amorphous SiO2 with 4.1 OH per nm², reaction Mo(cht)(CO)3 → Mo(cht)(CO)2* + CO (Mo(cht)(CO)3 = tricarbonyl(cycloheptatriene)molybdenum) at a full inhibitor layer of (dimethylamino)trimethylsilane (bound by SiMe3(NMe2) + H* → SiC3H9* + C2H7N; 2.8 per nm²), 1.45 nm² cell by rev-vdW-DF2//r²SCAN+rVV10 (remark: not checked against measurements; a spectator ligand has slipped on or left its metal; from a constrained structure, not a true saddle; one patch of a glass that a learned potential made; the slab has a lower form) → E_TS relative to the separated reactants 2.76 eV, reaction barrier from the adsorbed state 3.29 eV, ΔE‡ shift of the TS level by the inhibitor (inhibited − uninhibited, best site on each) 1.93 eV